PBEsol on HSE06 geometries gives a La atom occupying a Zr lattice site in monoclinic ZrO2 (charge 0, spin 1/2, about C1 symmetry, nucleus: Zr with 7 O at 2.06 to 2.26 Å, 6.83 Å from the atom with the most spin) (remark: a lower, rearranged state exists; the isotropic part is numerically unsure by about 3 MHz; the isotropic part lacks core polarization) a ⁹¹Zr Fermi contact term A_iso of -2.34 MHz.
r2SCAN on HSE06 geometries predicts that a Hf-site vacancy complexed with an O-site vacancy in ordered Hf0.5Zr0.5O2 (No. 7) (polar orthorhombic phase, Hf and Zr in alternate (001) planes, charge -3, spin 1/2, on the O site with 2 Hf and 1 Zr at a mean 2.11 Å, about C1 symmetry, nucleus: Zr with 6 O at 2.02 to 2.28 Å, with the most spin) (remark: hardly checked against measurements for such a metal; much of the isotropic part may be the PAW potential's error; the isotropic part is numerically unsure by about 3 MHz; the orbital term is left out, and may be large; the isotropic part lacks core polarization; in a test radical the isotropic part was over 25% off the all-electron value) has a ⁹¹Zr Fermi contact term A_iso of -115 MHz.